Calculated properties

aluminium nitride [P6$_3$mc, No. 186], ordered substitutional alloy with Si occupying 1/8 of the N sites, wurtzite structure, neutral Al8N7Si cell of symmetry P3m1, in tension along [0001], other stresses relaxed by r2SCAN meta-GGA => total magnetization per 16-atom cell under 10% tensile strain 0.62 Bohr magnetons, total magnetization per 16-atom cell under 10.6% tensile strain 0.62 Bohr magnetons, total magnetization per 16-atom cell under 11.2% tensile strain 0.62 Bohr magnetons